Simulation summary

## amorphous InGaZnO4 (cooled at 3 K/ps), O atom (of a hydroxyl; neighbours In at 2.11 Å (which has 6 O), In at 2.14 Å (6 O); H at 0.980 Å; 0.98 Å from the defect) at interstitial H (charge +1; as a hydroxyl; nearest metals In at 2.6 Å, Zn at 2.6 Å, In at 2.6 Å, Ga at 2.7 Å and Zn at 2.9 Å), 1 eV broadening, energy scale calibrated to ZnO's measured peak
LAK with a full core hole on r2SCAN geometries results
remark: not checked against measurements; a learned potential made the glass; includes a lasting rearrangement of the glass
O K-edge XAS peak cross-section (1st of 3 peaks): 0.98 Mb
σ_peak (O K-edge, 2nd of 3 peaks): 1.28 Mb
O K-edge XANES peak cross-section (peak 3 of 3): 0.34 Mb

## gas-phase reaction Al(N(CH3)2)2(hfac) → Al(N(CH3)2)(hfac) + N(CH3)2, hfac: hexafluoroacetylacetonate
a collision-limit estimate on PBE0-D3(BJ) with Lindemann falloff results
remark: not checked against measurements
log₁₀ kub (s⁻¹), upper bound at T = 300 °C and p(N2) = 100 Pa: -5.5

## oxygen vacancy with 2 incorporated fluorine atoms near the interface of amorphous HfO2 on amorphous In2O3, a-HfO2 side of interface 1, d = 2.0 Å
HSE06 results
remark: one site in one model; a lower structure may be missing; not checked against measurements
binding energy relative to 2 separated F interstitials 5.1 Å deep in amorphous HfO2 (positive for binding), with the Fermi level at the a-In2O3 VBM: 4.09 eV
binding energy of 2 F atoms relative to separate interstitials 5.1 Å into amorphous HfO2 (positive if bound), Fermi level in the middle of the amorphous In2O3 band gap: 3.21 eV
Eb (positive = bound) vs. 2 isolated interstitial F atoms 5.1 Å into a-HfO2, EF at the CBM of a-In2O3: 3.21 eV

## substitutional As impurity at a lattice site 2.2 Å beneath the (111) surface of Rh
rev-vdW-DF2 results
As z-coordinate relative to the top atoms of the clean slab (positive towards vacuum): -2.10 angstrom
displacement Δr of As from its nominal lattice site: 0.06 angstrom
r(As–nearest Rh): 2.61 angstrom
Bader charge on As: 0.29 e
largest host-lattice atomic displacement u_max: 0.01 angstrom

## gallium(III) nitride, Ga-site Co (Co_{Ga}), charge-state-specific ground-state geometry
HSE06 results
remark: not checked against measurements
ε(0/1+) − Ev: 0.10 eV
shift per unit pressure of the (+1/0) defect level measured from the valence band edge, ET − EV: 0 meV/GPa
∂(E_CBM − ε(+1/0))/∂P: 38 meV/GPa

## amorphous In-Zn oxide (In:Zn = 1:1), O atom (bonded to 2 In and 1 Zn; 2.79 Å from the defect) at an O vacancy holding one H (charge +1; as H on metal; the missing O was bonded to 4 In; nearest metals In at 2.1 Å, In at 2.1 Å, In at 2.4 Å, In at 2.5 Å and In at 3.6 Å)
HSE06 on r2SCAN geometries results
remark: such values missed their lab check; a learned potential made the glass
¹⁷O quadrupole coupling C_Q (eQV_zz/h): 5.29 MHz

## gas-phase dissociation SiH2(SiMe3)⁺ → SiH(SiMe3)⁺ + H
ωB97M-V//ωB97X-D3(BJ) results
remark: not checked against measurements
fragmentation energy at 0 K: 3.50 eV

## initially bare bixbyite Y2O3(111) surface at an adsorbed HCl coverage of 9.3 nm⁻², reaction HCl(g) → HCl(surface, split or whole), A = 1.94 nm² per surface cell
RPA@PBEsol//r2SCAN+rVV10 results
remark: not checked against measurements; a rebuilt layer, which a real surface needn't reach
integral reaction energy at this coverage, averaged from zero coverage: -1.57 eV

## amorphous In-Ga-Zn oxide (In:Ga:Zn = 1:2:1), O atom (of a hydroxyl; neighbours Ga at 2.03 Å (which has 5 O), Ga at 2.05 Å (5 O), Zn at 2.22 Å (5 O); H at 0.981 Å; 0.98 Å from the defect) at interstitial H (charge +1; as a hydroxyl; nearest metals Ga at 2.4 Å, Ga at 2.4 Å, Zn at 2.4 Å, Ga at 2.7 Å and Zn at 2.9 Å)
r2SCAN results
remark: not checked against measurements; a learned potential made the glass; without the cell's charged background, about 0.2 eV higher per unit of positive charge; with the core hole its sign may differ
initial-state chemical shift of the O 1s binding energy from its mean in the defect-free film: 0.48 eV
initial-state chemical shift of the O 1s XPS binding energy from the same atom's defect-free value: 1.42 eV

## clean Cu(111), H2O adsorbed on a full inhibitor layer of methanesulfonic acid (bound by MeSO3H → CH3SO3* + ½ H2; 5.4 per nm²), slab cell with a surface area of 1.48 nm²
rev-vdW-DF2//r2SCAN+rVV10 results
remark: r2SCAN+rVV10 missed its lab check on layers' densities and losses; includes a rearrangement of the surface
molecular adsorption energy, E(surface + molecule) − E(surface) − E(molecule): -0.32 eV

## Si at the coincidence interface of Ru(0001) with Ti-terminated TiN(111), one solute atom per 1.01 nm², matched at 16:13 surface cells, rotated by 13.9°, TiN strained by 0.3% and 0.3%
r2SCAN results
remark: not checked against measurements; an idealized interface, with no sites tried inside the TiN; the conductor would break within itself first
ΔE_seg^s, bulk Ru substitutional site → Ru fracture surface (negative if segregation is favored): -1.16 eV

## cyclo[CCHCHCHCH] adsorbed on N/Ti-terminated TiN(100)
RPBE//rev-vdW-DF2 results
remark: the same calculation in rev-vdW-DF2 missed its lab check
formation energy (reference species: CH4(g), H2(g)): 7.73 eV

## gas-phase electron-impact dissociative ionization e + SnF(NH2)2 → Sn(NH2)2⁺ + F + 2e
CCSD(T)//ωB97X-D3(BJ) results
remark: not checked against measurements
thermochemical threshold at 0 K: 11.66 eV

## clean W(110), surface W atom (bonded to 10 W, and to 2 O of the adsorbate; 0.1 Å above the adsorbate-free surface's top heavy atom; one of 2 alike) beside reacted O3 (split into 3 × O (on W)), at a coverage of 0.88/nm²
r2SCAN+rVV10 results
remark: other products may be lower
minimum W–W bond length: 2.68 angstrom
W-W bond length (max): 3.20 angstrom
min. W-O bond length (O in adsorbate): 2.07 angstrom
W-O bond length to adsorbate (max): 2.09 angstrom

## gaseous SnMe3(dmae), name: (2-dimethylaminoethoxo)trimethyltin
r2SCAN-D4//ωB97X-D3(BJ) results
remark: not checked against measurements; the ion is at best metastable
E(neutral) − E(anion) at the anion's equilibrium geometry: 1.42 eV

## isolated slab with 5 metal-atom layers built from bulk ferroelectric Pca21 HfO2 in the (111) orientation, polar axis along c, each face with 1 × (2 N substituted for 3 O) per 45 Å² surface cell
one-shot HSE06 on r2SCAN+rVV10 orbitals and geometries results
remark: not checked against measurements; the k-mesh can miss a band edge
ionization energy I at the face with positive polarization charge: 6.31 eV
VBM depth below the vacuum level of the negative polar face: 7.07 eV
electron affinity (positive polarization face): 1.88 eV
E_vac − E_CBM at the negative polar face: 2.64 eV
calculated energy band gap (counting any surface states): 4.42 eV

## Sc(C2H5)Cl2 adsorbed on the Al/Sc-terminated Al3Sc(111) surface
r2SCAN+rVV10//rev-vdW-DF2 results
remark: the same calculation in rev-vdW-DF2 missed its lab check
E_f (vs. Sc(s), CH4(g), HCl(g), H2(g)): -4.21 eV

## amorphous HfO2 on amorphous SiO2, O atom (bonded to 2 Si at 1.71 to 1.77 Å and 1 Hf at 2.13 Å; 1.5 Å from the defect's centre; 0.7 Å into the amorphous SiO2 from the interface) at an O vacancy (charge +2; 0.3 Å into the amorphous HfO2 from the interface) in a stack
r2SCAN ΔSCF on HSE06 geometries results
remark: atoms' shifts narrowly missed their lab check; one small model of the interface; includes a wider rearrangement of the stack; atoms move off their sites; includes this model's interface dipole
O 1s chemical shift from the average binding energy in the bulk-like region of the amorphous HfO2 in the absence of the defect: 3.71 eV

## gaseous La(CF3)2, name: bis(trifluoromethyl)lanthanum
PBE0-D3(BJ)//ωB97X-D3(BJ) results
remark: not checked against measurements; the neutral has a lower form
vertical ionization potential: 6.12 eV
adiabatic ionisation energy to the rearranged cation: 4.50 eV
vertical first electron affinity: 0.86 eV
adiabatic EA with rearrangement of the anion: 3.07 eV

## Pca2₁ ZrO2, (011) film, -3% biaxial strain, single domain, axis 1 = long axis, axis 3 ∥ P (fluorite reference)
r2SCAN+rVV10 results
remark: not checked against measurements
C44: 85 GPa
C55: 102 GPa
C66: 143 GPa

## 4L-MoSe2 in the AbA-BcB-CbC-BcB configuration, site order: bottom to top, uppercase = anion
HSE06 on r2SCAN+rVV10 geometries results
remark: not checked against measurements
calculated energy band gap: 1.54 eV

## O2 interstitial in amorphous Ga-Zn oxide with a cation ratio of Ga:Zn = 1:2, charge -2, as a peroxide ion, with O bonded to Zn at 1.97 Å, Zn at 2.10 Å, and O bonded to Zn at 2.04 Å, Zn at 2.09 Å, Zn at 2.20 Å
r2SCAN results
remark: a learned potential made the glass
d_O–O: 1.486 angstrom
wavenumber of the highest harmonic normal mode of the defect in a frozen host: 858 1/cm
Bader charge averaged over those O atoms: -0.71 e

## gas-phase dissociative ionisation to a cation made up of loosely bound fragments (InO(OH) + e⁻ → InO⁺ + OH + 2e⁻)
PBE0-D3(BJ)//ωB97X-D3(BJ) results
remark: not checked against measurements
thermochemical threshold at 0 K: 11.71 eV

## amorphous In-Ga-Zn oxide (In:Ga:Zn = 2:1:1), O atom (bonded to 2 In, 1 Ga and 1 Zn; 3.38 Å from the defect) at an O vacancy (charge +2; the missing O was bonded to 2 In, 1 Ga and 1 Zn; nearest metals Zn at 2.2 Å, Ga at 2.4 Å, In at 2.4 Å, In at 2.6 Å and Zn at 3.5 Å)
LAK on r2SCAN geometries results
remark: such values missed their lab check; a learned potential made the glass
¹⁷O quadrupole coupling C_Q (eQV_zz/h): -2.28 MHz